We ran r2SCAN on HSE06 geometries on a vacancy–Ga defect pair (Vac_Al–Ga_Al) in alpha-alumina in R-3c (charge -1, spin 1, about C1 symmetry, nucleus: Al with 6 O at 1.89 to 1.94 Å, part of the defect, 3.74 Å from the atom with the most spin) (remark: the isotropic part lacks core polarization) and found that its isotropic component of the aluminum-27 hyperfine interaction is -0.56 MHz and its axial part b of the aluminum-27 hyperfine interaction (A∥ = A_iso + 2b) is 0.26 MHz.
We ran DFT-HSE06 on a Zr–Ga defect pair (Zr_Al–Ga_Al) in aluminum nitride (charge 0, spin 1/2, about Cs symmetry, nucleus: Al with 4 N at 1.87 to 1.93 Å, 2.93 Å from the atom with the most spin, mean of 2 alike) (remark: the isotropic part lacks core polarization) and found that its isotropic component of the aluminum-27 hyperfine interaction is 4.40 MHz and its axial part b of the aluminum-27 hyperfine interaction (A∥ = A_iso + 2b) is -0.63 MHz.